Simulation summary

TiN(100) (clean surface), reaction [C2H5S]* + Mo(CO)6 → [C2H5S]Mo(CO)5* + CO at a full inhibitor layer of diethyl sulfide (bound by Et2S → C2H5S* + C2H5*; 2.2 per nm²), less one molecule per cell,, 1.78 nm² cell
functional: optB88-vdW//r²SCAN+rVV10
remark: not checked against measurements; an unconfirmed saddle
apparent activation energy relative to the separated reactants: -0.02 eV
reaction barrier from the adsorbed state: 1.03 eV

amorphous HfO2 with 6.7 OH/nm², reaction MoCl5 → MoCl4* + Cl* at a full inhibitor layer of acetylacetone (enol) (bound by Hacac + OH* → C5H7O2* + H2O; 3.3 per nm²), less one molecule per cell,, 1.19 nm² cell
functional: r²SCAN+rVV10
remark: not checked against measurements; one patch of a glass that a learned potential made; the inhibitors move aside, over an unknown barrier; the top may be a constrained point on the way into the layer
apparent activation energy relative to the separated reactants: -0.47 eV
shift of the transition-state energy by the inhibitor, inhibited less uninhibited surface, each at its best site: 2.11 eV

bare Ru(0001), reaction [C11H26NSi]* + Hf(NMe2)4 → NMe2* + [C11H26NSi]Hf(NMe2)3* (Hf(NMe2)4 = tetrakis(dimethylamido)hafnium) at a full inhibitor layer of (dimethylamino)dimethyl(octyl)silane (bound by SiMe2(nOct)(NMe2) → SiC12H28N* + ½ H2; 1.9 per nm²), less one molecule per cell,, 1.57 nm² cell
functional: optB88-vdW//r²SCAN+rVV10
remark: not checked against measurements; from a constrained structure, not a true saddle; the reference layer relaxed to a lower form
apparent activation energy relative to the separated reactants: 1.47 eV
reaction barrier from the adsorbed state: 2.76 eV

Cu (111), bare, reaction C8H18O3P* + H2O → OctPO3H2 + OH* at a full inhibitor layer of octylphosphonic acid (bound by OctPO3H2 → PC8H18O3* + ½ H2; 5.4 per nm²), 1.48 nm² cell
functional: RPBE//r²SCAN+rVV10
remark: r2SCAN+rVV10 missed its lab check on layers' densities and losses; a higher saddle may lie on the way; an unconfirmed saddle; other bonds change too
apparent activation energy relative to the separated reactants: 1.30 eV